formula & case & functional & remark & Fermi level, counted upwards from the conduction band minimum, at which the ion takes two electrons and parts into a neutral O vacancy and a distant ion (charge +1) [eV] \\
\hline
fluorine substituting for oxygen in amorphous InGaZnO4 with a low density of 5.24 g/cm³ & in place of an O atom that had two Ga neighbors at 1.84 and 1.84 Å and one Zn neighbor at 2.04 Å & HSE06 hybrid DFT & a learned potential made the glass; not checked against measurements; one site in one model & 0.20 \\